Relaxed structures from a DFT study of an O vacancy near the interface of SiO2 on 4H-SiC(1-100)

They can include metastable forms and reference structures, such as a clean host or a free molecule. Learned potentials proposed many of the starting structures, and made any amorphous part.

A periodic cell (C80H4O68Si112, charge +1, net moment 1 μB), relaxed in HSE06:
264
Lattice="12.3112 0 0 0 10.0772 0 -0.1149 0.7693 25.09" pbc="T T T"
Si 7.63 5.164 0.195
Si 4.53 5.274 0.183
C 7.771 7.069 0.21
C 4.612 7.187 0.169
H 3.041 10.022 0.191
Si 1.483 5.289 0.327
C 1.495 7.179 0.255
Si 10.752 5.14 0.367
C 10.747 7.032 0.382
Si 3.031 2.78 1.129
C 9.156 4.536 1.144
C 6.08 4.572 1.061
Si 3.062 7.756 1.141
Si 6.172 7.765 1.064
Si 12.299 2.644 1.174
Si 6.101 2.687 1.151
Si 9.19 2.691 1.242
C -0.007 4.53 1.19
C 3.039 4.673 1.196
Si 9.22 7.751 1.212
Si 12.286 7.754 1.196
C 3.049 9.624 1.214
C 6.173 9.649 1.178
C 9.197 9.647 1.2
C 12.239 9.633 1.213
Si 4.598 0.197 2.032
C 1.534 2.081 2.043
C 4.554 2.096 2.014
Si 1.504 0.188 2.053
Si 7.67 0.184 2.103
Si 10.728 0.18 2.109
C 7.637 2.08 2.082
C 10.748 2.074 2.088
Si 6.115 5.211 2.879
Si 9.184 5.205 2.924
C 3.058 7.131 2.932
C 6.154 7.11 2.866
Si 3.05 5.245 2.955
Si 12.287 5.194 2.957
C 9.213 7.101 2.963
C 12.29 7.094 2.957
Si 1.518 2.7 3.821
Si 4.574 2.703 3.801
Si 7.655 2.699 3.836
Si 10.745 2.696 3.842
C 4.59 4.594 3.813
C 7.647 4.587 3.81
C 10.731 4.584 3.827
Si 1.517 7.74 3.83
Si 4.609 7.746 3.788
Si 7.669 7.729 3.818
Si 10.752 7.724 3.844
C 1.504 9.628 3.834
C 4.599 9.634 3.815
C 1.515 4.589 3.851
C 7.673 9.616 3.86
C 10.74 9.613 3.868
Si 3.052 0.177 4.702
Si 6.127 0.18 4.711
Si 9.207 0.174 4.739
Si 12.284 0.177 4.726
C 3.047 2.073 4.706
C 6.114 2.073 4.697
C 9.203 2.071 4.726
C 12.286 2.074 4.718
Si 1.508 5.218 5.618
Si 4.591 5.219 5.583
Si 7.66 5.218 5.586
Si 10.738 5.216 5.598
C 1.514 7.112 5.619
C 4.6 7.116 5.581
C 7.672 7.11 5.6
C 10.75 7.106 5.622
Si 3.045 2.697 6.47
Si 6.125 2.696 6.458
Si 9.207 2.696 6.492
Si 12.277 2.697 6.484
C 3.054 4.588 6.499
C 6.121 4.584 6.468
C 9.205 4.586 6.486
C 12.269 4.587 6.504
Si -0.028 7.734 6.503
Si 3.061 7.735 6.482
Si 6.137 7.738 6.473
Si 9.211 7.735 6.493
C -0.029 9.62 6.507
C 3.048 9.622 6.486
C 6.133 9.625 6.486
C 9.215 9.622 6.513
C 4.589 2.07 7.329
C 1.497 2.069 7.361
C 7.663 2.071 7.357
C 10.751 2.076 7.4
Si 1.509 10.253 7.372
Si 4.591 10.254 7.352
Si 7.67 10.256 7.37
Si 10.752 10.256 7.395
Si 6.123 5.217 8.229
C 6.148 7.109 8.245
Si 3.058 5.212 8.276
Si 9.204 5.216 8.257
Si 12.26 5.213 8.278
C -0.035 7.107 8.303
C 3.063 7.107 8.28
C 9.215 7.109 8.281
Si 1.49 2.683 9.122
Si 4.595 2.698 9.075
Si 7.659 2.699 9.118
C 1.489 4.575 9.147
C 7.655 4.586 9.097
Si 1.518 7.738 9.144
Si 4.63 7.728 9.136
C 4.597 9.61 9.122
C 7.68 9.625 9.146
Si 10.745 2.696 9.179
C 4.609 4.587 9.167
C 10.725 4.591 9.208
Si 7.674 7.741 9.151
Si 10.734 7.741 9.179
C 1.504 9.619 9.164
C 10.757 9.623 9.186
C 3.053 2.042 9.912
C 6.106 2.063 9.96
C 9.193 2.069 10.019
Si 3.067 10.225 10.005
Si 6.128 10.259 9.99
Si 9.211 10.264 10.043
C -0.017 2.078 10.107
Si -0.021 10.251 10.078
Si 7.643 5.225 10.838
Si 1.499 5.215 10.899
C 4.678 7.111 10.92
C 7.683 7.125 10.937
Si 4.655 5.217 10.968
Si 10.691 5.229 10.998
C 1.536 7.104 10.954
C 10.708 7.122 11.03
Si 3.037 2.694 11.606
Si 6.063 2.673 11.708
C 3.034 4.589 11.74
Si -0.017 7.748 11.745
Si 9.2 2.672 11.786
C 9.111 4.551 11.783
Si 3.145 7.71 11.768
Si 6.182 7.804 11.833
C 3.08 9.573 11.79
C 6.136 9.678 11.759
C 9.217 9.686 11.832
Si -0.021 2.711 11.912
C 6.204 4.544 11.851
C -0.055 4.626 11.887
Si 9.157 7.815 11.883
C -0.014 9.597 11.913
C 1.608 2.053 12.648
C 4.505 2.1 12.598
C 7.598 2.118 12.632
C 10.73 2.071 12.711
Si 1.585 10.219 12.7
Si 4.597 10.286 12.655
Si 7.643 10.33 12.667
Si 10.745 10.275 12.792
O 8.695 4.939 13.132
O 3.338 6.953 13.221
Si 3.006 5.376 13.421
Si 7.151 4.443 13.513
Si 0.058 5.449 13.544
O 6.398 7.508 13.459
O 8.98 7.563 13.513
H 10.666 2.453 13.739
O 2.087 2.578 13.918
O 7.318 2.833 13.868
Si 3.736 2.8 14.124
O 1.537 5.433 14.121
H 4.632 9.831 14.058
O 1.744 9.713 14.226
O 7.616 9.729 14.18
O 3.947 4.428 14.335
Si 7.662 8.105 14.341
O 10.804 9.792 14.352
O 6.61 5.119 14.836
O 11.379 5.22 14.777
O 4.164 2.106 15.486
Si 1.767 9.008 15.682
O 2.791 7.747 15.752
O 7.675 7.841 15.93
O 0.228 8.525 15.921
Si 11.185 9.435 15.893
O 11.064 3.157 16.39
Si 11.355 4.747 16.361
Si 6.109 5.173 16.371
O 5.082 6.425 16.456
O 9.965 8.723 16.637
O 11.552 0.676 16.721
Si 3.994 7.54 16.841
O 2.272 10.102 16.767
Si 4.198 2.858 16.923
O 5.496 3.793 16.946
O 2.973 3.896 17.101
O 0.481 4.984 17.093
O 10.139 5.484 17.089
O 4.621 9.044 17.082
O 7.446 5.284 17.213
Si 8.508 8.377 17.255
Si 11.714 2.083 17.426
O 0.944 2.481 17.683
Si 3.592 10.161 17.728
Si 1.546 3.977 17.831
O 4.174 1.586 17.924
Si 8.797 5.549 18.004
O 7.767 9.652 17.973
O 3.265 7.123 18.226
O 8.672 7.153 18.336
O 11.038 2.161 18.879
O 8.869 4.376 19.13
O 3.202 9.61 19.196
O 1.804 4.383 19.364
Si 8.001 10.219 19.514
Si 3.337 8.031 19.57
O 9.569 9.798 19.64
O 7.874 1.803 19.783
O 4.811 7.782 20.163
Si 8.547 3.266 20.306
O 11.692 8.183 20.359
Si 11.28 2.183 20.488
O 2.074 7.635 20.464
O 6.996 9.33 20.478
Si 10.666 9.394 20.753
Si 1.203 4.364 20.867
O 11.529 0.67 21.013
O 0.198 3.104 20.967
O 9.909 2.815 21.054
O 0.39 5.76 21.06
Si 0.608 7.366 21.077
Si 6.103 8.079 21.082
O 6.932 6.692 21.252
O 7.788 4.202 21.427
O 2.422 4.157 21.947
O 9.691 8.992 21.969
Si 7.801 5.661 22.169
O 9.237 6.442 22.358
O 5.487 8.353 22.542
O 0.627 7.907 22.584
Si 9.38 7.9 23.084
O 2.937 8.973 23.142
Si 2.737 4.51 23.498
Si 4.474 8.933 23.632
O 7.321 5.471 23.72
Si 1.407 8.794 23.663
O 0.766 10.303 23.707
O 4.087 5.418 23.766
O 4.968 10.494 23.764
O 7.65 0.897 23.885
O 10.494 0.867 23.917
O 1.455 5.42 23.921
O 8.009 8.241 23.931
H 10.688 5.494 24.047
O 10.651 8.114 24.07
Si 11.982 1.034 24.585
Si 6.176 1.115 24.574
Si 9.072 1.203 24.623
O 2.855 3.265 24.574
O -0.093 2.649 24.789
O 5.963 2.721 24.766
O 9.084 2.822 24.835

A periodic cell (C80H4O68Si112), relaxed in HSE06:
264
Lattice="12.3112 0 0 0 10.0772 0 -0.1149 0.7693 25.09" pbc="T T T"
Si 7.632 5.165 0.194
Si 4.529 5.274 0.184
C 7.774 7.071 0.208
C 4.612 7.188 0.171
H 3.039 10.021 0.194
Si 1.481 5.289 0.33
C 1.494 7.179 0.255
Si 10.751 5.14 0.37
C 10.748 7.032 0.384
Si 3.029 2.779 1.129
C 9.155 4.536 1.145
C 6.08 4.572 1.058
Si 3.061 7.754 1.147
Si 6.173 7.764 1.068
Si 12.298 2.642 1.179
Si 6.102 2.686 1.155
Si 9.189 2.69 1.247
C 12.304 4.529 1.19
C 3.038 4.672 1.196
Si 9.22 7.75 1.216
Si 12.285 7.753 1.203
C 3.048 9.622 1.217
C 6.173 9.648 1.181
C 9.197 9.646 1.203
C 12.239 9.632 1.215
Si 4.597 0.196 2.038
C 1.534 2.079 2.043
C 4.553 2.095 2.013
Si 1.504 0.186 2.06
Si 7.67 0.182 2.109
Si 10.727 0.178 2.116
C 7.637 2.079 2.084
C 10.747 2.073 2.09
Si 6.114 5.209 2.883
Si 9.183 5.203 2.929
C 3.057 7.129 2.933
C 6.154 7.108 2.866
Si 3.048 5.242 2.959
Si 12.286 5.191 2.962
C 9.213 7.099 2.964
C 12.29 7.092 2.959
Si 1.517 2.696 3.827
Si 4.572 2.7 3.806
Si 7.654 2.696 3.842
Si 10.745 2.693 3.849
C 4.589 4.591 3.812
C 7.646 4.584 3.811
C 10.73 4.581 3.828
Si 1.516 7.736 3.839
Si 4.607 7.742 3.794
Si 7.669 7.725 3.825
C 1.503 9.624 3.837
C 4.598 9.631 3.818
C 1.515 4.586 3.852
Si 10.752 7.721 3.853
C 7.672 9.614 3.862
C 10.74 9.61 3.87
Si 3.05 0.173 4.711
Si 6.126 0.176 4.719
Si 9.207 0.17 4.749
Si 12.283 0.172 4.737
C 3.046 2.069 4.708
C 6.113 2.07 4.698
C 9.203 2.067 4.728
C 12.285 2.069 4.721
Si 1.506 5.213 5.625
Si 4.589 5.215 5.589
Si 7.659 5.214 5.592
Si 10.737 5.212 5.605
C 1.512 7.107 5.621
C 4.599 7.112 5.581
C 7.671 7.106 5.6
C 10.749 7.102 5.624
Si 3.041 2.691 6.479
Si 6.123 2.692 6.465
Si 9.209 2.691 6.501
Si 12.276 2.691 6.493
C 3.053 4.582 6.499
C 6.12 4.579 6.468
C 9.203 4.581 6.486
C 12.268 4.581 6.504
Si -0.03 7.726 6.519
Si 3.058 7.728 6.494
Si 6.135 7.733 6.479
Si 9.211 7.729 6.504
C -0.03 9.614 6.511
C 3.046 9.617 6.49
C 6.131 9.62 6.488
C 9.215 9.617 6.517
C 4.587 2.065 7.331
C 1.496 2.062 7.366
C 7.662 2.066 7.358
C 10.751 2.069 7.404
Si 1.505 10.245 7.389
Si 4.588 10.247 7.36
Si 7.67 10.25 7.378
Si 10.754 10.248 7.41
Si 6.12 5.212 8.235
C 6.146 7.103 8.245
Si 3.052 5.207 8.284
Si 9.206 5.212 8.263
Si 12.259 5.207 8.287
C -0.037 7.1 8.305
C 3.059 7.102 8.28
C 9.215 7.105 8.281
Si 1.482 2.674 9.135
Si 4.591 2.692 9.082
Si 7.661 2.693 9.124
C 1.488 4.566 9.146
C 7.653 4.581 9.095
Si 4.624 7.719 9.141
C 4.594 9.603 9.124
C 7.678 9.619 9.147
Si 10.752 2.689 9.192
C 4.607 4.581 9.167
C 10.722 4.582 9.205
Si 1.511 7.724 9.175
Si 7.675 7.734 9.155
Si 10.736 7.728 9.21
C 1.5 9.61 9.171
C 10.758 9.616 9.191
C 3.052 2.034 9.916
C 6.106 2.057 9.959
C 9.192 2.062 10.021
Si 3.06 10.215 10.014
Si 6.126 10.252 9.993
Si 9.214 10.257 10.048
C -0.017 2.067 10.124
Si -0.023 10.227 10.116
Si 7.644 5.22 10.839
Si 1.484 5.213 10.907
C 4.675 7.105 10.922
C 7.679 7.12 10.938
Si 4.646 5.211 10.974
Si 10.704 5.229 11.004
C 1.532 7.099 10.95
C 10.707 7.12 11.02
Si 3.031 2.691 11.611
Si 6.061 2.667 11.709
C 3.033 4.579 11.738
Si 9.204 2.668 11.791
C 6.202 4.538 11.846
C 9.112 4.543 11.777
Si 3.127 7.694 11.766
Si 6.178 7.798 11.832
C 3.075 9.565 11.796
C 6.134 9.672 11.76
C 9.217 9.682 11.833
Si -0.02 2.748 11.933
C 12.254 4.642 11.904
Si -0.022 7.643 11.926
Si 9.17 7.804 11.873
C -0.018 9.564 11.933
C 4.507 2.093 12.597
C 7.597 2.114 12.63
C 1.606 2.048 12.655
C 10.731 2.069 12.716
Si 1.568 10.213 12.699
Si 4.59 10.279 12.654
Si 7.646 10.327 12.662
Si 10.757 10.27 12.789
O 8.691 4.936 13.128
O 3.345 6.943 13.221
Si 2.979 5.367 13.424
Si 7.149 4.439 13.503
Si 0.056 5.723 13.483
O 6.4 7.508 13.461
O 8.982 7.561 13.507
H 10.66 2.453 13.742
O 2.1 2.547 13.932
O 7.314 2.83 13.868
Si 3.739 2.799 14.121
O 1.522 5.417 14.105
H 4.634 9.826 14.059
O 1.748 9.726 14.234
O 7.616 9.732 14.179
O 3.944 4.425 14.333
Si 7.67 8.108 14.33
O 10.788 9.791 14.357
O 6.601 5.12 14.824
O 11.402 5.396 14.766
O 4.188 2.12 15.49
Si 1.771 9.034 15.688
O 2.795 7.771 15.763
O 7.691 7.853 15.925
Si 11.184 9.471 15.895
O 0.233 8.572 15.963
O 11.101 3.238 16.33
Si 11.392 4.839 16.296
Si 6.121 5.187 16.36
O 5.098 6.445 16.462
O 11.531 0.741 16.688
O 9.973 8.764 16.666
Si 4.005 7.559 16.837
O 2.288 10.129 16.772
Si 4.214 2.88 16.919
O 5.512 3.815 16.961
O 2.993 3.919 17.101
O 0.508 5.043 17.08
O 10.174 5.519 17.099
O 4.635 9.061 17.087
O 7.474 5.298 17.181
Si 8.512 8.395 17.251
Si 11.712 2.155 17.375
O 0.943 2.528 17.666
Si 3.609 10.185 17.724
Si 1.556 4.021 17.807
O 4.191 1.608 17.928
Si 8.818 5.569 17.981
O 7.756 9.663 17.976
O 3.28 7.14 18.227
O 8.67 7.169 18.334
O 11.03 2.216 18.836
O 8.864 4.397 19.116
O 3.22 9.632 19.197
O 1.817 4.413 19.35
Si 7.995 10.236 19.509
Si 3.345 8.053 19.564
O 9.562 9.815 19.642
O 7.869 1.82 19.776
O 4.813 7.798 20.172
Si 8.549 3.287 20.287
Si 11.282 2.212 20.442
O 11.697 8.205 20.353
O 2.079 7.662 20.458
O 6.996 9.35 20.486
Si 10.671 9.418 20.743
Si 1.209 4.385 20.847
O 0.199 3.128 20.936
O 11.533 0.699 20.971
O 9.913 2.832 21.03
O 0.397 5.78 21.049
Si 0.614 7.386 21.068
Si 6.106 8.095 21.086
O 6.936 6.709 21.254
O 7.795 4.218 21.419
O 2.417 4.169 21.941
O 9.712 9.011 21.972
Si 7.809 5.676 22.163
O 9.245 6.459 22.349
O 5.491 8.36 22.549
O 0.63 7.917 22.58
Si 9.391 7.914 23.082
O 2.937 8.977 23.145
Si 2.732 4.515 23.495
Si 4.474 8.936 23.639
O 7.331 5.479 23.714
Si 1.407 8.797 23.666
O 0.764 10.305 23.708
O 4.083 5.422 23.764
O 4.967 10.498 23.768
O 7.65 0.897 23.888
O 10.493 0.868 23.92
O 1.451 5.425 23.92
O 8.017 8.247 23.929
H 10.685 5.498 24.048
O 10.66 8.118 24.073
Si 11.981 1.034 24.591
Si 6.176 1.115 24.58
Si 9.071 1.203 24.629
O 2.852 3.269 24.57
O -0.094 2.65 24.791
O 5.964 2.722 24.767
O 9.082 2.822 24.838

A periodic cell (C80H4O68Si112, charge -1, net moment 1 μB), relaxed in HSE06:
264
Lattice="12.3112 0 0 0 10.0772 0 -0.1149 0.7693 25.09" pbc="T T T"
Si 7.632 5.152 0.185
Si 4.537 5.271 0.185
C 7.773 7.057 0.209
C 4.618 7.183 0.165
H 3.046 10.015 0.182
Si 1.488 5.283 0.328
C 1.501 7.173 0.253
Si 10.756 5.133 0.368
C 10.751 7.025 0.378
Si 6.105 2.68 1.145
Si 3.037 2.774 1.125
C 9.158 4.528 1.135
C 6.084 4.565 1.053
Si 3.068 7.75 1.144
Si 6.177 7.758 1.067
Si 12.304 2.636 1.168
Si 9.192 2.683 1.238
C -0.002 4.523 1.184
C 3.044 4.667 1.191
Si 9.222 7.742 1.214
Si 12.289 7.748 1.197
C 3.053 9.618 1.206
C 6.178 9.642 1.171
C 9.199 9.638 1.196
C 12.243 9.626 1.208
Si 4.602 0.191 2.031
C 1.541 2.075 2.028
C 4.559 2.09 2.003
Si 1.51 0.182 2.051
Si 7.671 0.177 2.104
Si 10.731 0.173 2.11
C 7.637 2.073 2.071
C 10.752 2.067 2.075
Si 6.119 5.205 2.881
Si 9.186 5.198 2.926
C 3.063 7.126 2.925
C 6.158 7.104 2.858
C 12.293 7.088 2.95
Si 3.054 5.239 2.957
Si 12.29 5.188 2.959
C 9.216 7.093 2.958
Si 1.524 2.694 3.813
Si 4.578 2.698 3.797
Si 7.652 2.693 3.832
Si 10.749 2.689 3.836
C 1.519 4.584 3.844
C 4.595 4.589 3.805
C 7.649 4.581 3.805
C 10.734 4.577 3.82
Si 1.521 7.734 3.832
Si 4.612 7.74 3.79
Si 7.671 7.722 3.823
Si 10.755 7.717 3.848
C 1.509 9.621 3.822
C 4.603 9.628 3.805
C 7.672 9.61 3.852
C 10.743 9.607 3.859
Si -0.021 0.17 4.725
Si 3.056 0.172 4.7
Si 6.127 0.175 4.716
Si 9.207 0.167 4.738
C -0.015 2.067 4.695
C 3.053 2.068 4.688
C 6.111 2.069 4.69
C 9.201 2.064 4.697
Si 1.511 5.213 5.622
Si 4.596 5.216 5.587
Si 7.662 5.212 5.596
Si 10.741 5.209 5.606
C 1.516 7.107 5.607
C 4.605 7.111 5.569
C 7.672 7.104 5.593
C 10.752 7.1 5.614
Si -0.023 2.689 6.47
Si 3.05 2.694 6.461
Si 6.117 2.691 6.466
Si 9.205 2.689 6.468
C 3.059 4.585 6.487
C 6.123 4.58 6.468
C 9.207 4.58 6.483
C 12.273 4.58 6.499
Si -0.025 7.725 6.511
Si 3.065 7.73 6.481
Si 6.136 7.734 6.478
Si 9.212 7.726 6.5
C -0.022 9.613 6.492
C 3.053 9.617 6.47
C 6.129 9.621 6.48
C 9.212 9.613 6.498
C 1.516 2.065 7.338
C 4.574 2.071 7.333
C 7.662 2.066 7.324
C 10.75 2.066 7.327
Si 1.517 10.247 7.37
Si 10.752 10.243 7.386
Si 4.587 10.254 7.361
Si 7.671 10.251 7.372
Si 6.128 5.212 8.246
C 6.144 7.107 8.239
Si 3.061 5.214 8.279
Si 9.211 5.21 8.278
Si 12.263 5.207 8.296
C -0.03 7.098 8.29
C 3.068 7.106 8.258
C 9.215 7.1 8.269
Si 1.506 2.685 9.109
Si 4.574 2.701 9.105
Si 7.669 2.687 9.098
Si 10.735 2.693 9.098
C 1.501 4.576 9.141
C 7.661 4.581 9.107
Si 4.622 7.734 9.137
C 1.518 9.61 9.143
C 4.589 9.62 9.12
C 7.677 9.618 9.134
C 4.606 4.59 9.164
C 10.729 4.586 9.225
Si 1.523 7.726 9.153
Si 7.677 7.735 9.151
Si 10.739 7.71 9.201
C 10.754 9.593 9.155
C -0.04 2.038 9.933
C 6.105 2.071 9.911
C 9.223 2.053 9.924
C 3.03 2.065 9.994
Si -0.025 10.229 10.036
Si 3.058 10.246 10.023
Si 6.133 10.271 9.993
Si 9.218 10.254 10.032
Si 1.498 5.209 10.918
Si 7.651 5.217 10.874
C 1.54 7.104 10.929
C 4.66 7.122 10.91
C 7.68 7.119 10.923
Si 4.659 5.219 10.975
C 10.726 7.093 11.022
Si 10.719 5.199 11.092
Si 6.174 2.647 11.683
Si 9.161 2.613 11.72
Si 12.232 2.637 11.673
C 6.126 9.669 11.743
Si 3.032 2.732 11.751
C 9.099 4.5 11.826
C 3.048 4.612 11.756
Si 3.119 7.735 11.764
Si -0.001 7.756 11.81
Si 6.169 7.816 11.806
C 3.058 9.623 11.809
C 9.239 9.633 11.807
C -0.007 4.522 11.872
C 6.205 4.549 11.853
Si 9.176 7.78 11.864
C -0.006 9.637 11.853
C 7.662 2.025 12.443
C 10.727 2.036 12.577
C 1.449 2.129 12.622
C 4.572 2.113 12.562
Si 7.669 10.355 12.618
Si 1.539 10.291 12.706
Si 4.614 10.307 12.652
Si 10.75 10.263 12.734
O 8.659 4.697 13.211
O 3.329 6.998 13.22
Si 3.058 5.407 13.426
O 6.353 7.523 13.427
O 8.952 7.475 13.484
H 10.692 2.476 13.579
Si 7.06 4.401 13.595
Si 0.423 4.404 13.699
O 1.11 2.878 13.843
Si 4.741 2.986 14.148
O 1.61 5.4 14.149
O 7.646 9.685 14.127
H 4.641 9.852 14.057
O 4.148 4.539 14.244
O 1.704 9.791 14.236
Si 7.644 8.068 14.296
O 10.833 9.836 14.328
O 6.324 3.151 14.41
O 11.539 4.688 14.759
O 6.843 5.421 14.866
O 3.997 2.229 15.362
Si 1.74 9.027 15.647
O 2.804 7.806 15.717
Si 11.193 9.402 15.843
O 7.651 7.85 15.911
O 0.226 8.485 15.88
Si 11.249 4.549 16.345
Si 6.109 5.283 16.31
O 5.102 6.552 16.425
O 10.888 2.997 16.594
O 9.967 8.682 16.57
O 11.568 0.558 16.804
Si 4.058 2.973 16.801
O 5.34 3.935 16.811
Si 4.003 7.643 16.8
O 2.207 10.104 16.777
O 9.982 5.393 16.86
O 2.827 3.987 17.046
O 4.605 9.158 17.052
O 0.283 4.9 17.215
Si 8.523 8.352 17.201
O 7.301 5.263 17.377
Si 11.697 1.958 17.515
O 0.921 2.422 17.699
Si 3.547 10.251 17.685
O 4.069 1.703 17.825
Si 1.444 3.947 17.846
Si 8.766 5.515 17.934
O 7.814 9.627 17.97
O 3.278 7.225 18.196
O 8.728 7.122 18.279
O 11.101 2.028 19.002
O 8.954 4.361 19.091
O 3.228 9.707 19.186
O 1.77 4.319 19.381
Si 3.348 8.122 19.539
Si 8.036 10.217 19.493
O 9.603 9.813 19.661
O 7.908 1.806 19.752
O 4.811 7.848 20.158
Si 8.579 3.275 20.269
O 2.085 7.707 20.437
O 11.702 8.197 20.377
O 7.022 9.347 20.474
Si 11.29 2.159 20.594
Si 10.671 9.395 20.791
Si 1.204 4.357 20.889
O 9.903 2.822 21.088
O 0.186 3.114 21.073
O 0.433 5.781 21.054
Si 0.638 7.389 21.067
Si 6.113 8.106 21.07
O 11.518 0.657 21.159
O 6.929 6.709 21.242
O 7.788 4.22 21.371
O 2.443 4.16 21.948
O 9.666 8.971 21.97
Si 7.796 5.662 22.145
O 9.238 6.427 22.35
O 5.502 8.364 22.539
O 0.651 7.905 22.584
Si 9.376 7.88 23.087
O 2.948 8.975 23.141
Si 2.748 4.511 23.5
Si 4.485 8.932 23.633
O 7.32 5.465 23.701
Si 1.421 8.792 23.668
O 0.777 10.299 23.711
O 4.096 5.42 23.762
O 4.973 10.496 23.759
O 7.655 0.887 23.88
O 10.498 0.855 23.92
O 1.462 5.417 23.918
O 8.007 8.227 23.929
H 10.692 5.491 24.046
O 10.652 8.098 24.063
Si 11.987 1.026 24.587
Si 6.182 1.109 24.574
Si 9.075 1.193 24.626
O 2.867 3.262 24.566
O -0.089 2.643 24.778
O 5.971 2.717 24.755
O 9.085 2.813 24.828
